Calculated properties

Within HSE06-D3(BJ)//r2SCAN+rVV10, the reaction Hf(acac)2* + 2 F* → Hf vacancy + HfF2(acac)2(g) at a top Hf atom (originally bonded to 6 F) on amorphous HfF4 (a-HfF4) (A = 1.39 nm² per surface cell) (remark: not checked against measurements; a state may be metastable; one site of one small amorphous model) is found to have an energy required for desorption of the etch product of 3.38 eV.
Within RPBE//r2SCAN+rVV10, the reaction ZrCl3* + F* → Zr vacancy + ZrFCl3(g) at a top Zr atom (originally bonded to 6 F) on β-ZrF4(100) slab (A = 1.54 nm² per surface cell) (remark: not checked against measurements; a state may be metastable) is found to have an energy required for desorption of the etch product of -0.41 eV.
Within RPBE//r2SCAN+rVV10, the reaction Al(Me2amd)2* + F* → Al vacancy + AlF(Me2amd)2(g) (Me2amd = N,N'-dimethylacetamidinate) at a top Al atom (originally bonded to 4 F and 2 O) on amorphous AlOF (in a rebuilt form of the surface, 1.39 nm² cell) (remark: not checked against measurements; a state may be metastable; one site of one small amorphous model) is found to have an energy required for desorption of the etch product of 0.13 eV.
The reaction Hf(HCOO)2* + 2 F* → Hf vacancy + HfF2(HCOO)2(g) at a top Hf atom (originally bonded to 5 F and 1 O) on a-HfO2 with an areal fluorine density of 6.7×10¹⁴ cm⁻² (A = 1.19 nm² per surface cell) was studied in rev-vdW-DF2//r2SCAN+rVV10 (remark: not checked against measurements; one patch of a glass that a learned potential made; the surface is metastable, as it has a lower form), where its energy required for desorption of the etch product equals 4.44 eV.
Within RPBE//r2SCAN+rVV10, the reaction Ga(PEt3)* + 3 F* → Ga vacancy + GaF3(PEt3)(g) at a top Ga atom (originally bonded to 3 F and 2 O) on fluorinated β-Ga2O3(010), with 11.6 F per nm² (1.37 nm² cell) (remark: not checked against measurements; the surface is metastable, as it has a lower form) is found to have an energy required for desorption of the etch product of 1.81 eV.
Within ωB97M-V//r2SCAN+rVV10, the reaction Al(CO)* + 3 F* → Al vacancy + AlF3(CO)(g) at a top Al atom (originally bonded to 5 F) on α-AlF3(01-12) (CN = 5 site) (A = 1.92 nm² per surface cell) (remark: not checked against measurements) is found to have an energy required for desorption of the etch product of 5.74 eV.
Within RPBE//r2SCAN+rVV10, the reaction Co(CH3COO)2* → Co(CH3COO)2(g) at the added Co atom (originally bonded to 3 Co) on Co(0001) with an adatom (1.31 nm² cell) (remark: not checked against measurements; another spin state is close in energy) is found to have an energy required for desorption of the etch product of 1.41 eV.
Within ωB97M-V//r2SCAN+rVV10, the reaction Y(NMe2)* + 2 F* → Y vacancy + YF2(NMe2)(g) at a top Y atom (originally bonded to 8 F) on (010) surface of YF3 (A = 1.66 nm² per surface cell) (remark: not checked against measurements) is found to have an energy required for desorption of the etch product of 6.64 eV.